Bi2La3Te in No. 71, neutral Bi-on-Te antisite defect, 30-atom cell
functional: r²SCAN+SOC
density of states within about 0.4 eV of the Fermi energy: 0.387 states/eV per atom

YZr2Pd9 in P4/mmm, neutral Zr-on-Pd antisite (site 1 of 4), 24-atom cell
functional: r2SCAN
density of states within about 0.4 eV of the Fermi energy: 0.413 states/eV per atom

Ga4La3Y in No. 123, neutral La monovacancy (8-fold site), 32-atom cell
functional: LDA
density of states within about 0.4 eV of the Fermi energy: 0.677 states/eV per atom

CuGaMn4Se8 in No. 119, neutral Se monovacancy (next to 1 Ga and 3 Mn), 28-atom cell
functional: HSE06
density of states within about 0.4 eV of the Fermi energy: 0.278 states/eV per atom
spin polarisation of the electronic states near the Fermi level: 99.72 %
total magnetization of the cell: 32 μ_B
highest spin moment of any atom: 4.333 μ_B

Pd25Ge9 in P-3, Sn substituting for Ge (8-fold site), 1 in 9
functional: HSE06
density of states within about 0.4 eV of the Fermi energy: 0.325 states/eV per atom

TiNi2ZnAl4 in C2/m, Mn substituting for Ti, 1 in 4
functional: HISS
density of states within about 0.4 eV of the Fermi energy: 0.244 states/eV per atom
spin polarisation of the electronic states near the Fermi level: 7.87 %
total magnetization of the cell: 1.299 μ_B
highest spin moment of any atom: 3.920 μ_B

Y2IrPdC in P4/mmm, Lu substituting for Y, 1 in 12
functional: PBEsol
density of states within about 0.4 eV of the Fermi energy: 0.418 states/eV per atom

Zr2TiN2 in C2/m
functional: PBEsol
density of states within about 0.4 eV of the Fermi energy: 0.461 states/eV per atom

ZrNbCo4 in F-43m, W substituting for Zr, 1 in 4
functional: r2SCAN
density of states within about 0.4 eV of the Fermi energy: 1.055 states/eV per atom
spin polarisation of the electronic states near the Fermi level: -5.96 %
total magnetization of the cell: 22.69 μ_B
highest spin moment of any atom: 1.616 μ_B

Ba2CaBiO6 in R-3
functional: r2SCAN
density of states within about 0.4 eV of the Fermi energy: 0.842 states/eV per atom

D03 Fe3Ga
functional: r²SCAN+rVV10
density of states within about 0.4 eV of the Fermi energy: 0.745 states/eV per atom
spin polarisation of the electronic states near the Fermi level: -55.19 %
highest spin moment of any atom: 2.688 μ_B
experiment: ordered moment 2.18 μB (for Fe, 298 K, site D)

AuAg3 in I4/mmm
functional: mBEEF
remark: doubtful
density of states within about 0.4 eV of the Fermi energy: 0.258 states/eV per atom

Al4Fe3Pt in No. 123
functional: BLYP
density of states within about 0.4 eV of the Fermi energy: 0.780 states/eV per atom
spin polarisation of the electronic states near the Fermi level: -37.51 %
highest spin moment of any atom: 0.549 μ_B

GaMg2O6Pt in No. 146, Si on the Ga site, 1 in 4
functional: HSE06
density of states within about 0.4 eV of the Fermi energy: 0.279 states/eV per atom

B2GaTa5 in No. 69, N on the B site, 1 in 8
functional: HSE06
density of states within about 0.4 eV of the Fermi energy: 0.305 states/eV per atom

AgAl3Au4Ca2 in No. 115, neutral Ca monovacancy, 30-atom cell
functional: BEEF-vdW
density of states within about 0.4 eV of the Fermi energy: 0.423 states/eV per atom

AgBiLa2 in No. 123, neutral La monovacancy, 32-atom cell
functional: PBEsol
density of states within about 0.4 eV of the Fermi energy: 0.848 states/eV per atom

Pd15SnTe16 in No. 164
functional: r²SCAN+SOC
density of states within about 0.4 eV of the Fermi energy: 0.522 states/eV per atom

C7Hf5Ta2 in No. 2
functional: PBEsol
density of states within about 0.4 eV of the Fermi energy: 0.210 states/eV per atom

Ba5O14V5 in No. 164, Bi on the vanadium site (site 2 of 3), 1 in 5
functional: r2SCAN
density of states within about 0.4 eV of the Fermi energy: 0.178 states/eV per atom
highest spin moment of any atom: 1.225 μ_B

Mo2S5Se3V2 in No. 6
functional: SG4
density of states within about 0.4 eV of the Fermi energy: 0.537 states/eV per atom

AsPd5Zr in No. 123, neutral Zr monovacancy, 28-atom cell
functional: r2SCAN
density of states within about 0.4 eV of the Fermi energy: 0.301 states/eV per atom

Ca3Ge4Ru4 in No. 217, neutral Ru monovacancy, 44-atom cell
functional: N12
density of states within about 0.4 eV of the Fermi energy: 0.517 states/eV per atom

K3Mn2O8 in No. 166, neutral O monovacancy (5-fold site), 26-atom cell
functional: PBEsol
density of states within about 0.4 eV of the Fermi energy: 0.419 states/eV per atom
spin polarisation of the electronic states near the Fermi level: 70.43 %
total magnetization of the cell: 4 μ_B
highest spin moment of any atom: 1.084 μ_B

Pd6ScTi in No. 123, neutral Pd-on-Ti antisite defect, 32-atom cell
functional: r2SCAN
remark: doubtful
density of states within about 0.4 eV of the Fermi energy: 0.724 states/eV per atom

HfTe4W in No. 8
functional: r²SCAN+rVV10
density of states within about 0.4 eV of the Fermi energy: 0.609 states/eV per atom
Voigt–Reuss–Hill shear modulus: 22.28 GPa
E_Hill: 56.26 GPa
Voigt-Reuss-Hill Poisson ratio ν_VRH: 0.263

MgSrZn in No. 157, neutral Mg monovacancy, 27-atom cell
functional: PBEsol
density of states within about 0.4 eV of the Fermi energy: 0.780 states/eV per atom

AlFe2W in No. 123, Sn on the Al site, 1 in 8
functional: rVV10
density of states within about 0.4 eV of the Fermi energy: 0.838 states/eV per atom
spin polarisation of the electronic states near the Fermi level: 48.35 %
total magnetization of the cell: 8.763 μ_B
highest spin moment of any atom: 0.706 μ_B

HfIn4Mg3 in No. 12, Zn on the Mg site (next to 4 Hf and 8 In), 1 in 12
functional: r2SCAN
density of states within about 0.4 eV of the Fermi energy: 0.427 states/eV per atom

Ca2InZn7 in No. 115, Ni on the Zn site (site 3 of 5), 14.3% Ni
functional: PBEsol
density of states within about 0.4 eV of the Fermi energy: 0.517 states/eV per atom

Mo2NbTa4 in No. 65
functional: HSE12s+SOC
density of states within about 0.4 eV of the Fermi energy: 0.688 states/eV per atom
enthalpy of mixing ΔH_mix from the P6/mmm end members Ta4Nb3 and Ta4Mo3: -8.717 meV atom⁻¹

Mo2Nb2Si10Ta in No. 69, neutral Nb monovacancy, 45-atom cell
functional: HSE06
density of states within about 0.4 eV of the Fermi energy: 0.276 states/eV per atom